Calculated properties

* amorphous InGaZnO_x (In/Ga/Zn molar ratio 3/1/1), O atom (bonded to 1 In, 1 Ga and 1 Zn; 3.86 Å from the defect) at interstitial H (charge -1; as a hydroxyl; nearest metals Ga at 2.4 Å, Zn at 2.7 Å, Ga at 2.8 Å, Zn at 2.8 Å and Zn at 3.0 Å): r²SCAN (remark: such values missed their lab check; a learned potential made the glass; it may ionize in a larger cell; metals trap two of the electrons, and in HSE06 such forms are almost never as stable as charge +1; includes a lasting rearrangement of the glass) quadrupole coupling C_Q of ¹⁷O 3.89 MHz, field-gradient asymmetry η 0.57
* amorphous In-Ga-Zn oxide (In:Ga:Zn = 4:2:3), O atom (bonded to 1 In, 1 Ga and 2 Zn; 3.03 Å from the defect) at interstitial H (charge -1; as H on metal; nearest metals Ga at 1.6 Å, Zn at 2.0 Å, In at 2.7 Å, Zn at 3.0 Å and Zn at 3.3 Å): r²SCAN (remark: such values missed their lab check; a learned potential made the glass; usually not the lowest form at this charge) quadrupole coupling C_Q of ¹⁷O -2.18 MHz, field-gradient asymmetry η 0.59